## As_Si in the film at the a-Ti0.50Si0.50/Si interface (sample 6, site 13, neighbors: 6 Ti, 2 Si)
a tunnelling model on HSE06+SOC results
log10(contact resistivity in ohm-cm²): -9.19

## B for Si in plane 2 (site 2, with 1 Ti and 3 Si as neighbours) at a contact of amorphous Ti0.50Si0.50 on Si, sample 16
a tunnelling model on HSE06+SOC results
log10(contact resistivity in ohm-cm²): -8.92

## As for Si in plane 3 (site 1, with 3 Ge and 1 Si as neighbours) at a contact of amorphous Ti0.50(Si,Ge)0.50 on Si0.5Ge0.5, sample 7
a tunnelling model on HSE06+SOC results
log10(contact resistivity in ohm-cm²): -9.45

## substitutional gallium on silicon site 1 of the film, surrounded by 2 Ge and 2 Si atoms, in sample 11 of an amorphous Ti0.50(Si,Ge)0.50 contact to Si0.5Ge0.5
a tunnelling model on HSE06+SOC results
log10(contact resistivity in ohm-cm²): -9.15